Q: What does r2SCAN meta-GGA give for NbHfBa2O6 (space group #225)?
A: The ΔE_f is -3.43 eV/atom.

Task: estimate the DFT (PBEsol) result for a Sb atom occupying a Te lattice site (site 1 of 5) in ordered GeS0.375Te0.625 (space group #6) (sublattice concentration 1/10) (remark: doubtful).
Answer: substitutional energy 0.61 eV

Task: estimate the HSE06 hybrid DFT result for the (100) surface of HgFr2F2Cl2 (space group #139) (7.4 Å slab).
Answer: theoretical band gap E_g 3.40 eV

Task: estimate the HSE06@PBE result for the (11-20) surface of Zn2HgTe3 (space group #156) (6.6 Å slab).
Answer: E_vac − E_CBM 3.54 eV

Q: What does mBEEF give for an O atom occupying a N lattice site (site 3 of 8) in TaZr4Hf3N8 (space group #156) (4.17% O-doped)?
A: The density of states N(E) averaged over approximately E_F ± 0.4 eV is 0.274 states/eV per atom.

Q: What does SG4 give for stannite SnCu2BeS4?
A: The theoretical HOMO-LUMO gap is 0.070 eV.

Task: estimate the HSE06 hybrid DFT result for Pt7Ge (space group #225).
Answer: density of states N(E) averaged over approximately E_F ± 0.4 eV 0.741 states/eV per atom

Q: What does WC give for the (0001) surface of Nb2W4Mo3 (space group P-3m1) (8.2 Å film)?
A: The density of states N(E) averaged over approximately E_F ± 0.2 eV is 0.883 states/eV per atom.

Task: estimate the HSE06+D3(BJ) result for an isolated sheet of Ga6Se5S (space group #8) (thickness 1 layer).
Answer: theoretical band gap E_g 3.02 eV

Task: estimate the r2SCAN meta-GGA result for Sr3Bi2 (space group P-3m1).
Answer: a-axis length 5.634 Å and lattice constant c 7.439 Å

Task: estimate the r2SCAN meta-GGA result for a neutral Br-site vacancy in Sn3La5Br (space group #193) (vs. pure elements, 36 atoms/cell).
Answer: defect formation energy 3.69 eV

Q: What does HSE12 give for the (11-20) surface of AgCo (space group #156) (8.1 Å slab) (remark: doubtful: it includes the strain energy of another functional's geometry)?
A: The E_surf is 1.18 J/m².

Task: estimate the r2SCAN meta-GGA result for the (101) surface of Sn4AuCo (space group #123) (7.4 Å slab).
Answer: E_surf 0.51 J/m²

Q: What does HSE12s give for a Ti atom occupying a Mo lattice site in Chevrel-phase Mo3Te4 (sublattice concentration 1/12)?
A: The theoretical HOMO-LUMO gap is 0.000 eV.

Q: What does rigid-ion Morse (force field) give for BaZnO2 (space group P3121)?
A: The isotropic shear modulus μ (Hill approximation) is 29.42 GPa, the isotropic Young's modulus in the Voigt–Reuss–Hill (VRH) scheme is 78.26 GPa, the single-crystal elastic constant C11 is 118.0 GPa, the single-crystal elastic constant C12 is 63.54 GPa, the single-crystal elastic constant C13 is 58.94 GPa and the single-crystal elastic constant C33 is 97.15 GPa.

Task: estimate the r2SCAN meta-GGA result for a thin (010)-oriented layer of Ni2ZrMg (approximately 10 Å thick, indexed in the ordered unit cell, with Zn on the outermost Mg sites).
Answer: electron work function 3.83 eV

Task: estimate the vdW-DF2 result for Ga2Zn2Ag7 (space group #44) (remark: doubtful: it includes the strain energy of another functional's geometry).
Answer: ΔE_f 0.16 eV/atom

Q: What does r2SCAN meta-GGA give for CuInTe2 (copper indium telluride) (space group #160)?
A: The density of states N(E) averaged over approximately E_F ± 0.4 eV is 0.126 states/eV per atom.

Q: What does rVV10 give for an I atom occupying a S lattice site (site 4 of 10) in NbZr2Hf2S10 (space group #156) (sublattice concentration 1/30)?
A: The substitutional energy is 0.62 eV.

Task: estimate the DFT (PBEsol) result for the (100) surface of AgAl (space group P4/mmm) (7.1 Å film).
Answer: E_surf 1.13 J/m²

Task: estimate the r2SCAN meta-GGA result for a Mg atom occupying a Ti lattice site in HfGa2-type Al2Ti (12.5% Mg-doped).
Answer: density of states N(E) averaged over approximately E_F ± 0.4 eV 0.414 states/eV per atom

Task: estimate the DFT (PBEsol) result for Cu8GdYb3 (space group #115).
Answer: theoretical density 10.44 g/cm3, mean nearest-neighbor separation 2.684 Å, a-axis length 5.125 Å, lattice constant c 7.174 Å, average bond length from Yb to its 16 closest atoms 3.027 Å and average bond length from Gd to its 16 closest atoms 3.032 Å

Task: estimate the HSE06 hybrid DFT result for a neutral Ge-site vacancy (10-fold site) in Pd6BaGe4 (space group #187) (33-atom simulation cell).
Answer: density of states N(E) averaged over approximately E_F ± 0.4 eV 0.324 states/eV per atom

Q: What does r2SCAN meta-GGA give for a neutral Ba-site vacancy in Ag2BaSiSe2Te2 (space group #5) (32-atom simulation cell)?
A: The average outward displacement of the defect's nearest neighbors is 0.026 Å and the max. displacement of host atoms is 0.761 Å.

Q: What does MS-PBEl give for TiRh2Al8 (space group Immm)?
A: The density of states N(E) averaged over approximately E_F ± 0.4 eV is 0.348 states/eV per atom.

Q: What does DFT (PBEsol) give for a Sn atom occupying a Ge lattice site in GaMnGe (space group #129) (sublattice concentration 1/8)?
A: The substitutional energy is 0.55 eV.

Q: What does BEEF-vdW give for a thin (110)-oriented layer of Ag7Pt3 (~9 Å slab cut parallel to {111} of the cubic parent structure, with Hg occupying the outermost Ag sites)?
A: The theoretical band gap E_g is 0.00 eV.

Q: What does r2SCAN meta-GGA give for neutral interstitial Sr in Cr2FeSrO8 (space group #164) (vs. pure elements, 36 atoms/cell) (remark: doubtful)?
A: The defect formation energy is -5.11 eV.

Q: What does DFT-LDA give for the (001) surface of ZrP2O7 (zirconium pyrophosphate) (space group #58) (8.2 Å slab)?
A: The ionization potential is 7.45 eV.

Q: What does PBEsol+D3(BJ) give for Al2PbSrO6 (space group #225)?
A: The density of states N(E) averaged over approximately E_F ± 0.4 eV is 0.583 states/eV per atom, the isotropic shear modulus μ (Hill approximation) is 89.47 GPa, the isotropic Young's modulus in the Voigt–Reuss–Hill (VRH) scheme is 228.6 GPa, the ν_H is 0.277, the longitudinal acoustic velocity (polycrystalline average) is 6.419 km s⁻¹ and the shear sound speed (polycrystalline) is 3.563 km s⁻¹.

Q: What does DFT (PBEsol) give for a Pt atom occupying an Au lattice site in AuBa2 (space group #141) (sublattice concentration 1/8)?
A: The substitutional energy is -0.46 eV.

Task: estimate the SOGGA11 result for a neutral B vacancy (9-fold site) in TaRuB (space group Pmma) (36-atom cell, from the pure elements) (remark: doubtful: it includes the strain energy of another functional's geometry).
Answer: defect formation energy 1.05 eV